Simulation summary

We ran PBE on TaTiWC3 in Imm2 and found that its ρ_calc is 11.71 g/cc, its mean nearest-neighbour distance is 2.182 angstrom, its cell length a is 3.108 angstrom, its b lattice parameter is 4.387 angstrom, its c-axis lattice parameter is 9.330 angstrom and its mean distance between the titanium site and the 6 closest atoms is 2.185 angstrom.